First-principles data

## free-standing (011) slab of polar orthorhombic (Pca21) Hf0.5Zr0.5O2 with 4 cation layers, polar axis c, Hf and Zr in alternate planes, bare
PBEsol on r2SCAN+rVV10 geometries results
remark: not checked against measurements; includes the effect of the field from its faces' net charge; it may have no barrier to the lower form; only metastable
surface excess energy per unit area relative to the parent crystal, averaged over both sides: 1.670 J m⁻²
relative energy ΔE referenced to monoclinic P21/c bulk: 1031.8 meV per cation

## free-standing (101) slab of polar orthorhombic (Pca21) ZrO2 with 8 cation layers, polar axis c, bare
HSE06 on r2SCAN+rVV10 geometries results
remark: not checked against measurements; includes the effect of the field from its faces' net charge; it may have no barrier to the lower form; only metastable
surface excess energy per unit area relative to the parent crystal, averaged over both sides: 1.778 J m⁻²
relative energy ΔE referenced to monoclinic P21/c bulk: 577.1 meV per cation

## free-standing (011) slab of polar orthorhombic (Pca21) HfO2 with 10 cation layers, polar axis c, bare
one-shot HSE06 on r2SCAN+rVV10 orbitals and geometries results
remark: not checked against measurements; includes the effect of the field from its faces' net charge; it may have no barrier to the lower form; only metastable
surface excess energy per unit area relative to the parent crystal, averaged over both sides: 1.821 J m⁻²
relative energy ΔE referenced to monoclinic P21/c bulk: 493.9 meV per cation

## 2-cation-layer free-standing (0001) slab of hexagonal wurtzite AlN (P63mc), 2×2 cell, with 3 × (OH⁻ added on the positive face and H⁺ added on the negative face) per 33 Å² cell, faces named by its polarization as cut
one-shot HSE06 on r2SCAN+rVV10 orbitals and geometries results
remark: not checked against measurements; the film left that phase as it relaxed, and what it became depends on the search; the phase may yet survive in DFT
surface excess energy per unit area relative to the parent crystal and gaseous H2O at 0 K, averaged over both sides: -0.138 J m⁻²
0 K formation energy E_form relative to wurtzite bulk (P63mc) and H2O(g): -71.8 meV per cation